First-principles data

Formula	Space group	Functional	Remark	net magnetic moment μ [μB/atom]
lithium cobalt beryllium hydride (LiCoBeH6)	F-43m	r2SCAN	-	0.0
MnFe5Zr2F25	Pmm2	r2SCAN	-	0.0
vanadium iridium boride (V2Ir6B)	Fm-3m	r2SCAN	-	0.2
VPt2 intermetallic	Cmcm	r2SCAN	-	0.0
Tl5Co2Cl10	P2	r²SCAN+U	-	0.3
lanthanum(III) hydride	Fm-3m	r2SCAN	-	0.0
lithium beryllium chromium oxide (LiBe2CrO4)	R3m	r²SCAN+U	-	0.0
zinc-blende ZnSe	F-43m	PBE	-	0.0
lithium zinc phosphide (Li4ZnP2)	R3m	LAK	-	0.0
Na2HgSnS4	P-1	r2SCAN	-	0.0
potassium rhodium telluride (KRh2Te2)	I4/mmm	r²SCAN+rVV10	-	0.0
KLi(ClO4)2	P-3	HSE06	-	0.0
manganese palladium rhodium telluride (Mn2PdRhTe2)	P-4m2	r2SCAN	-	1.5
potassium cadmium zinc sulfide (K4CdZnS4)	I222	r²SCAN+rVV10	-	0.0
SrPt2Ge2	P4/nmm	r2SCAN	-	0.0
V11Rh5 intermetallic	P-4m2	r2SCAN	-	0.0
yttrium copper beryllium silicide (Y4Cu7Be2Si7)	P1	PBE	-	0.0
LuHSe	P-6m2	r2SCAN	-	0.0
Ca2LuSbO6	P2_1/c	PBE	-	0.0
radium samarium oxide (Ra3Sm4O9)	P-6	r2SCAN	4f moments left out	0.0
BaFeSi2O6	C2/c	r²SCAN+U	-	0.0
MoCoBe intermetallic	Cmcm	r2SCAN	-	0.6
cesium rubidium lutetium fluoride (Cs2RbLuF6)	R-3	HSE06	-	0.0
Fe2Te3Se	R-3	r2SCAN	-	0.2